{"formula": "CsYBeTe3", "sg": "Cmcm", "xc": "r2SCAN+rVV10", "field gradient Vzz (Cs) [×10²¹ V/m²]": 4.14, "field gradient's asymmetry (Cs)": 0.97, "quadrupole coupling size (Cs) [MHz]": 0.344, "highest NQR line (Cs) [MHz]": 0.066, "field gradient Vzz (Y) [×10²¹ V/m²]": 2.69, "field gradient's asymmetry (Y)": 0.50}
{"formula": "hexagonal Al3Ti5Zn", "sg": "#193", "xc": "r2SCAN meta-GGA", "field gradient Vzz (Zn) [×10²¹ V/m²]": -0.83, "field gradient's asymmetry (Zn)": 0.00, "quadrupole coupling size (Zn) [MHz]": 2.44, "highest NQR line (Zn) [MHz]": 0.733, "field gradient Vzz (Al) [×10²¹ V/m²]": -1.80, "field gradient's asymmetry (Al)": 0.32}
{"formula": "tetragonal Ir2LaSb2", "sg": "#129", "xc": "r2SCAN meta-GGA", "field gradient Vzz (La) [×10²¹ V/m²]": 1.97, "field gradient's asymmetry (La)": 0.00, "quadrupole coupling size (La) [MHz]": 9.82, "highest NQR line (La) [MHz]": 2.10}
{"formula": "trigonal KO6PuTi", "sg": "#163", "xc": "r2SCAN+U", "field gradient Vzz (K) [×10²¹ V/m²]": -1.76, "field gradient's asymmetry (K)": 0.00, "quadrupole coupling size (K) [MHz]": 2.57, "highest NQR line (K) [MHz]": 1.28, "field gradient Vzz (Ti) [×10²¹ V/m²]": 0.67, "field gradient's asymmetry (Ti)": 0.00}
{"formula": "tetragonal CsF6TcTl", "sg": "#102", "xc": "r2SCAN meta-GGA", "field gradient Vzz (Cs) [×10²¹ V/m²]": 5.33, "field gradient's asymmetry (Cs)": 0.42, "quadrupole coupling size (Cs) [MHz]": 0.442, "highest NQR line (Cs) [MHz]": 0.093, "field gradient Vzz (Tl) [×10²¹ V/m²]": 3.43, "field gradient's asymmetry (Tl)": 0.98}
{"formula": "Fe2Pd8Au", "sg": "Immm", "xc": "r2SCAN meta-GGA", "field gradient Vzz (Fe) [×10²¹ V/m²]": -1.97, "field gradient's asymmetry (Fe)": 0.47}
{"formula": "monoclinic CuFe4NiO8", "sg": "#12", "xc": "r2SCAN+U", "field gradient Vzz (Cu) [×10²¹ V/m²]": -18.8, "field gradient's asymmetry (Cu)": 0.04, "quadrupole coupling size (Cu) [MHz]": 99.8, "highest NQR line (Cu) [MHz]": 49.9, "field gradient Vzz (Ni) [×10²¹ V/m²]": 2.43, "field gradient's asymmetry (Ni)": 0.05}
{"formula": "monoclinic PdPt5Zn6", "sg": "#10", "xc": "r2SCAN meta-GGA", "field gradient Vzz (Pd) [×10²¹ V/m²]": 7.20, "field gradient's asymmetry (Pd)": 0.08, "quadrupole coupling size (Pd) [MHz]": 115, "highest NQR line (Pd) [MHz]": 34.4}